DFT results

Formula	Symmetry	Functional	Polycrystalline shear modulus in the Voigt-Reuss-Hill approximation [GPa]	VRH Young's modulus [GPa]	Elastic constant C11 [GPa]	Elastic constant C12 [GPa]	Elastic constant C13 [GPa]	Elastic constant C33 [GPa]
Ag2AlBSe4	I-4	PET-OMAD-S (machine-learned potential)	17.07	47.31	92.14	62.03	58.02	82.33
LaPt₂Al₃ intermetallic	P6/mmm	PET-OMAD-S (machine-learned potential)	54.09	140.5	169.8	65.45	89.85	244.4